DFT results

Ge substituted at the Cu position in non-crystalline Cu50Zr50 (unweighted average over sites) was studied in DFT (r2SCAN) (remark: not checked against measurements; a learned potential made the glass; some hops end in hardly any well; only 2 sites gave a value; sites were chosen for an easy hop of the host's atom), where its barrier to hop into a neighbouring Cu vacancy equals 0.21 eV.